Formula	Symmetry	Case	Functional	Result
HfNi$_5$	#65	-1.5% biaxial strain parallel to (100)	PET-OMAD-S (machine-learned potential)	strain energy 4.370 meV atom⁻¹; avg. in-plane stress (+ = tension) -4.131 GPa
SrPdIn	#187	-	r²SCAN	in-plane ρ$_0$ × λ (⊥ c) 11.80 10⁻¹⁶ Ω m²; bulk resistivity × MFP, c direction 14.93 10⁻¹⁶ Ω m²